DFT results

Calculations on tetragonal Ga2YZn2 (I4/mmm) with r²SCAN yield a magnetic moment of 0.00 μB/atom.

Calculations on monoclinic BrCs2F6Pb (C2/m) with r²SCAN+rVV10 yield a magnetic moment of 0.00 μB/atom.

Calculations on hexagonal HfSe2 (hafnium(IV) selenide) (P6_3mc) with PBE yield a magnetic moment of 0.00 μB/atom.

With r²SCAN, we obtain for orthorhombic AlBeRh (Pnma) a magnetic moment of 0.00 μB/atom.

Calculations on tetragonal CLi6Nd3 (I4/mmm) with r²SCAN+rVV10 (remark: 4f moments left out) yield a magnetic moment of 0.00 μB/atom.

With r²SCAN+rVV10, we obtain for Pt3RhTe5 (P-3m1) a magnetic moment of 0.00 μB/atom.

Calculations on monoclinic CoLa2MgO6 (P2_1/c) with r²SCAN+U (remark: the magnetic order is undecided) yield a magnetic moment of 0.30 μB/atom.

Calculations on orthorhombic Na3NbSe4 (Pmn2_1) with PBE yield a magnetic moment of 0.00 μB/atom.

Calculations on hexagonal C4MoTiW2 (P6_3/mmc) with r²SCAN yield a magnetic moment of 0.00 μB/atom.

With r²SCAN+D4, we obtain for orthorhombic Cl9P (Imm2) a magnetic moment of 0.00 μB/atom.

Calculations on orthorhombic Mo2Rh6WZn (Amm2) with r²SCAN yield a magnetic moment of 0.00 μB/atom.

Calculations on orthorhombic BiCl2CuS (Cmcm) with r²SCAN yield a magnetic moment of 0.00 μB/atom.

With r²SCAN, we obtain for hexagonal BLuRh2 (P6_222) a magnetic moment of 0.00 μB/atom.

Calculations on cubic FeRu2Sc (Fm-3m) with r²SCAN yield a magnetic moment of 0.00 μB/atom.

With r²SCAN+rVV10, we obtain for tetragonal Nb3O12Rb4V (I4mm) a magnetic moment of 0.00 μB/atom.

Calculations on monoclinic NiO4Rh (P2/m) with r²SCAN yield a magnetic moment of 0.00 μB/atom.